Calculated properties

GAM gives NiRuHfSi2 [No. 119] (remark: without LO-TO splitting) a highest phonon wavenumber at q = 0 (without LO–TO splitting) of 597 cm^-1.
SevenNet-0+D3(BJ) (machine-learned potential) predicts that RbInSbH [P3m1] has a K0 of 16 GPa.
PET-OMAD-S (machine-learned potential) gives Ga2In2NAs3 [No. 8] a volume per atom of 21.8 Å3/atom.
GGA-PBEsol gives Zn2MgP2 [No. 164] an E_f of -0.39 eV per atom.
DFT-LDA predicts that TlAgTe2 [No. 12] has an average DOS within approximately ±0.4 eV of the Fermi level of 0.655 states/eV per atom.
r²SCAN gives ScEu4Ba [No. 123] an E_f of 0.08 eV per atom.
LC-ωPBE gives Sn2Pb3S2Se3 [No. 160] a calculated min. direct gap of 4.351 eV.
HISS predicts that ZnPd6Hf [No. 123] (under biaxial strain of +0.75% in the (001) plane) has a volume per atom of 15.3 Å3/atom.
GGA-PBEsol predicts that Rb3BAs2 [No. 15] (sheared by +5.4% between the [001] and [010] axes) has a total (electronic + ionic) dielectric constant of 9.4.
HSE predicts that Sn3Ge3C4 [No. 160] has a volume per atom of 16.9 Å3/atom.
r²SCAN predicts that In4Al2NSb5 [Pm] has a lattice parameter along the a axis of 7.557 Å, a lattice parameter b of 4.358 Å, a c-axis lattice parameter of 10.68 Å, a mass per unit volume of 5.365 g/cm^3, an average nearest-neighbor distance ⟨dNN⟩ of 2.539 Å and a β angle of the conventional unit cell of 90.37 deg.
MVS predicts that Ga3PAs2 [Imm2] has a calculated energy band gap of 2.07 eV.